Simulation summary

A Si dangling bond (backed by three Si, a centre of the Pb family) near the interface of Si(001) surface covered with SiO2 (depth in Si = 1.0 Å, relative to interface 1) was studied in TASK (remark: one site in one model; one charge is only metastable; the same calculation in HSE06 failed its lab check), where its +1/0 trap level above the silicon valence band edge equals -0.44 eV. Within HISS, interstitial H near the interface of Si3N4 on Si(001) (0.5 Å into the Si from interface 1, bonded to 1 N at charge +1, bonded to 2 Si at charge -1) (remark: one site in one model; one charge is only metastable; the same calculation in HSE06 missed its lab check) is found to have a +1/-1 trap level above the silicon valence band edge of 1.47 eV. an O vacancy near the interface of a HfO2 and SiO2 bilayer on Si(001), HfO2 outermost (site bound to 2 Si in amorphous SiO2, 0.1 Å from interface 1, where SiO2 meets the upper (001) face of silicon) was studied in TASK (remark: one site in one model; one charge is only metastable; the same calculation in HSE06 missed its lab check), where its 0/-1 trap level above the silicon valence band edge equals 3.34 eV, its 0/-2 trap level above the silicon valence band edge equals 2.38 eV and its -1/-2 trap level above the silicon valence band edge equals 1.41 eV. Within HSE06, a Si vacancy defect near the (001) Si/Si4O5N2 interface (Δz = 1.8 Å into Si from interface 2, site with coordination 4 (all Si)) (remark: one site in one model; one charge is only metastable; includes a wider rearrangement of the stack; not converged with the cell's size; this method missed its lab check) is found to have a +2/+1 trap level above the silicon valence band edge of -0.13 eV, an E_CBM(Si) − ε(+2/+1) of 1.26 eV, a (+2/+1) charge transition level above the VBM of amorphous Si4O5N2 of 2.07 eV, a conduction band minimum of amorphous Si4O5N2 minus the (+2/+1) charge transition level of 3.93 eV, a +1/0 trap level above the silicon valence band edge of -0.17 eV and an E_CBM(Si) − ε(+1/0) of 1.30 eV. the oxygen vacancy with added nitrogen near the interface between HfO2 and (001) silicon (0.3 Å into the amorphous HfO2 from interface 1, the upper (001) face of Si against HfO2) was studied in HSE06 (remark: one site in one model; includes a wider rearrangement of the stack; this method missed its lab check), where its +1/-1 trap level above the silicon valence band edge equals 0.64 eV.